compound, system, method, shortest H(adsorbate)-Cu(surface) bond length [Å], largest change in C–H bond distance upon adsorption [Å]
isobutane adsorbed on bare Cu(111), "coverage 1.14 per nm², intact", r²SCAN+rVV10, 1.94, 0.023